First-principles data

tetragonal (P42/nmc) ZrO2 doped with Sn on 6.25% of the cation sites, plus uncompensated vacancies on 1.56% of the O sites, zero external stress, random alloy modelled by one Zr30Sn2O63 SQS | hybrid DFT (HSE06) (remark: not checked against measurements; the tetragonal cell is distorted, and is tetragonal only on average) | minimum pseudocubic lattice parameter: 5.084 Å | intermediate pseudocubic lattice constant: 5.089 Å | largest of the three pseudocubic cell lengths: 5.229 Å
vacancy-compensated P21/c HfO2 with 6.25 cation% Sr and 3.12% of the O sites empty (dopants filling adjacent cation layers in sequence, layer normal along c of the polar phase), no applied stress or strain, modeled with a Hf30Sr2O62 cell | DFT (r2SCAN) (remark: not checked against measurements) | minimum pseudocubic lattice parameter: 5.158 Å | intermediate pseudocubic lattice constant: 5.196 Å | largest of the three pseudocubic cell lengths: 5.303 Å
tetragonal (P42/nmc) Hf0.5Zr0.5O2 with Sc on 12.5% of the cation sites and compensating vacancies on 3.12% of the O sites, clamped to the polar phase's (111) plane at 0% biaxial strain, in its own lowest orientation, one quasi-random Hf14Zr14Sc4O62 cell | DFT (r2SCAN) (remark: not checked against measurements) | minimum pseudocubic lattice parameter: 5.073 Å | intermediate pseudocubic lattice constant: 5.077 Å | largest of the three pseudocubic cell lengths: 5.168 Å
ZrO2 + 3.12 at.% Co (cation basis), orthorhombic Pbca, antipolar, with 1.56% of O sites empty to balance the dopant charge, zero external stress, random alloy modelled by one Zr31CoO63 SQS | r²SCAN+rVV10 (remark: not checked against measurements) | minimum pseudocubic lattice parameter: 5.029 Å | intermediate pseudocubic lattice constant: 5.093 Å | largest of the three pseudocubic cell lengths: 5.253 Å
antipolar orthorhombic (Pbca) HfO2 doped with 6.25 cat.% Si, Hf30Si2O64 SQS supercell, one configuration, matched to the polar phase's (111) plane at -1% biaxial strain, own lowest-energy orientation | r²SCAN+rVV10 (remark: not checked against measurements) | minimum pseudocubic lattice parameter: 4.966 Å | intermediate pseudocubic lattice constant: 5.015 Å | largest of the three pseudocubic cell lengths: 5.183 Å
antipolar orthorhombic (Pbca) HfO2, clamped to the polar phase's (101) plane at +2% biaxial strain, in its own lowest orientation | DFT (r2SCAN) (remark: not checked against measurements) | minimum pseudocubic lattice parameter: 5.041 Å | intermediate pseudocubic lattice constant: 5.130 Å | largest of the three pseudocubic cell lengths: 5.264 Å
monoclinic (P21/c) ZrO2 with La on 3.12% of the cation sites, Gd on 3.12% of the cation sites and compensating vacancies on 1.56% of the O sites, stress-free, one quasi-random Zr30LaGdO63 cell | DFT (r2SCAN) (remark: not checked against measurements) | minimum pseudocubic lattice parameter: 5.177 Å | intermediate pseudocubic lattice constant: 5.253 Å | largest of the three pseudocubic cell lengths: 5.350 Å
Hf0.5Zr0.5O2 in the monoclinic P21/c phase, Hf16Zr16O64 SQS supercell, one configuration, matched to the polar phase's (001) plane at +1% biaxial strain, own lowest-energy orientation | r²SCAN+rVV10 (remark: not checked against measurements) | minimum pseudocubic lattice parameter: 5.090 Å | intermediate pseudocubic lattice constant: 5.220 Å | largest of the three pseudocubic cell lengths: 5.303 Å